Simulation summary

At the HSE06+D3(BJ) level, GaInSSe in Cm, No. 8 (under biaxial strain of -2.25% in the (001) plane) shows a computed band gap of 2.17 eV.
At the MS-PBEl level, WTa2CN2 in Pm, No. 6 shows a volume of 11.3 Å³/atom.
According to MACE-MPA-0 (machine-learned potential), Ba5Sb2OS in P4/mmm has a formation energy of -1.59 eV/atom.
According to PBEsol, TiSi in P4/mmm, No. 123 has a density of states within about 0.2 eV of the Fermi level of 1.059 states/eV per atom.
According to PBEsol, Rh2Ti5Ta in P-4m2, No. 115 has a volume of 15.5 Å³/atom.
According to SevenNet-0 (machine-learned potential), Sn3CoHf2 in Cmmm, No. 65 has a formation energy of -0.14 eV/atom.
According to PET-MAD-S 1.6+D3(BJ) (machine-learned potential), AlGa2ScN4 in I-4, No. 82 has a shear modulus (Hill average) of 86.19 GPa, a Young's modulus (Hill average) of 223.5 GPa, an elastic constant C11 of 250.8 GPa, an elastic constant C12 of 147.5 GPa, an elastic constant C13 of 151.6 GPa and an elastic constant C33 of 244.0 GPa.
At the HSE06 level, GaMnGe in P4/nmm, No. 129 (+2.25% shear, axes [110] and [001]) shows a density of states within about 0.2 eV of the Fermi level of 0.221 states/eV per atom, a spin polarisation near the Fermi level of 2.37 %, a largest spin moment on one atom of 4.022 μB, an energy relative to the unstrained cell of 1.221 meV/atom and a shear stress of 0.979 GPa. Experiment gives unstrained GaMnGe (Cu2Sb type, P4/nmm) an ordered moment of 1.66 μB (for Mn, M(I) site).
According to PET-OMat-S (machine-learned potential), NiPd3Si2 in P-4m2, No. 115 has a bulk modulus of 157 GPa.
According to rVV10, OsOBr2 in Immm, No. 71 has a density of states within about 0.2 eV of the Fermi level of 0.240 states/eV per atom and a mean Fermi velocity of 7.544 10⁵ m/s.
According to rVV10, ordered Ge0.75Si0.25 in Pmma, No. 51 (under biaxial strain of +3% in the (010) plane) has an energy relative to the unstrained cell of 16.27 meV/atom and a mean in-plane stress, positive in tension of 3.713 GPa.
According to PET-OMAD-S (machine-learned potential), ZnScPO in P4/nmm, No. 129 has an elastic constant C44 of 6.23 GPa and a Poisson's ratio (Hill average) of 0.359.
According to r²SCAN, CdBe4S5 in I-4m2, No. 119 has a volume of 16.3 Å³/atom.
At the PBEsol level, RuScSr2O6 in Fm-3m, No. 225 (remark: not the ground state; without LO-TO splitting) shows a highest zone-center phonon frequency of 819 cm-1.
According to HISS, ZnAu2Ti in P4/mmm, No. 123 (lattice parameters set to ScAu2Zn values) has a net magnetic moment of 0.32 μB/atom.
According to HISS, ZnCa4O5 in I4, No. 79 (+1.8% shear, axes [001] and [110]) has a lowest optical phonon at the zone centre (negative if imaginary) of 102.4 cm⁻¹.